Simulation summary

PBEsol gives a boron dopant on a copper site in La2Cu2O5 [#55] (substituted fraction x = 1/8) a DOS within ~0.4 eV of E_F of 0.177 states/eV per atom.

r2SCAN gives a neutral gallium antisite on the rhodium site in Sc3Rh2PdGa3 [#157] (27-atom host supercell, chemical potentials taken from the elemental phases) a defect formation enthalpy ΔH_f of 0.6 eV.

LDA gives the (100) surface of SrTeF6 [C2/m] (8.9 Å film) an electron affinity χ of 2.9 eV.

r²SCAN+rVV10 predicts that RuCo [R-3m] has a DOS within ~0.4 eV of E_F of 1.042 states/eV per atom, a degree of spin polarisation around E_F of -16.71 % and a largest local spin magnetic moment μ_spin of 2.047 μ_B.

MACE-MPA-0 (machine-learned potential) predicts that Cr3N2 [#167] has a heat of formation of -0.5 eV per atom.

DD-r²SCANH gives 2H-CuAlO2 [#194] a calculated largest energy gap near the Fermi level of 4.047 eV and a calculated energy gap between occupied and unoccupied states of 4.047 eV.

r2SCAN gives a manganese dopant on a silicon site (next to 3 Ge and 1 Si) in SiGe [#8] (substituted fraction x = 1/18) a net μ_spin per cell of 3.003 μ_B and a largest local spin magnetic moment μ_spin of 3.633 μ_B.

PBEsol predicts that a tantalum dopant on a neptunium site in NaCl-type NpP (substituted fraction x = 1/16) has a DOS within ~0.4 eV of E_F of 2.760 states/eV per atom, a degree of spin polarisation around E_F of 82.12 %, a net μ_spin per cell of 53.01 μ_B and a largest local spin magnetic moment μ_spin of 3.133 μ_B.

r²SCAN+SOC gives a sheet of Si2Te an IP of 4.2 eV.

r²SCAN+SOC gives Au2GaSn2(010) surface [#36] (6.5 Å thick film) (remark: doubtful: it includes the strain energy of another functional's geometry) a γ_surf of 0.6 J/m^2.

r2SCAN predicts that a neodymium dopant on a lanthanum site in rhombohedral perovskite LaGaO3 (dopant: Nd, 12.5%) has a net μ_spin per cell of 3 μ_B and a largest local spin magnetic moment μ_spin of 2.920 μ_B.

PBEsol+D3(BJ) gives LiHTe(110) surface [#26] (11.2 Å thick film) (remark: doubtful: it includes the strain energy of another functional's geometry) a γ_surf of 0.3 J/m^2.

HISS predicts that the (010) surface of YHOS [P21/m] (5.8 Å film) has an IP of 5.7 eV.

PBEsol gives Hf4NiSn(101) surface [#124] (6.3 Å thick film) an electron work function of 3.8 eV.

EAM (force field) predicts that Pt7Pd2(0001) surface [#162] (6.8 Å thick film) has a γ_surf of 2.4 J/m^2.

HSE06 predicts that the (100) surface of AgAlTe2 [Pmn21] (8.8 Å film) has an electron affinity χ of 3.6 eV.